First-principles data

formula; system; theory; remark; result
one adsorbed Sb atom on the bare (110) surface of InP; -; transition-state theory on r²SCAN+rVV10; this method missed its lab check on barriers; "hopping rate per path in the second easiest direction at 25 °C 5.7e-06 s⁻¹; hopping rate per path in the second easiest direction at 100 °C 0.021 s⁻¹; hopping rate per path in the second easiest direction at 250 °C 250 s⁻¹; hopping rate per path in the second easiest direction at 400 °C 44000 s⁻¹"
ScBr2 on the Sc/Si-terminated ScSi(010) surface (c < a < b setting); -; rev-vdW-DF2; -; "minimum adsorbate–surface Sc–Si distance 2.60 angstrom; shortest Sc_ads–Sc_surf distance 3.37 angstrom; minimum adsorbate–surface Br–Sc distance 2.74 angstrom; scandium–bromine bond length in the adsorbate 2.60 angstrom"
AlN(10-10), with one OH on each top Al and one H on each top N; "surface O atom (bonded to Al, and to In of the adsorbate; accepting an H bond from N, accepting an H bond from O; level with the adsorbate-free surface's top heavy atom) beside the adsorbed product of the step O-H* + InMe3 → O-InMe2* + CH4, coverage 1.08 per nm²"; r²SCAN on r²SCAN+rVV10 geometries; "the surface is metastable, as it has a lower form; the product may have lower forms"; "initial-state Bader charge of O (no core hole) -1.50 e; O Bader charge (core-hole state, incl. hole charge) -0.86 e"
polar orthorhombic (Pca21) Hf0.5Zr0.5O2 with Y on 3.12% of the cation sites and F on 1.56% of the anion sites; zero stress, one Zr16Hf15YO63F SQS supercell, coherent switching, oxygen moving across the cation planes, Pbcm pathway; r²SCAN+rVV10; "this method missed its lab check; real films switch at far lower fields"; "intrinsic coercive field from max. dE/dP along the path, forward switching 15.3 MV/cm; intrinsic E_c from the steepest slope of the path (backward) 15.2 MV/cm"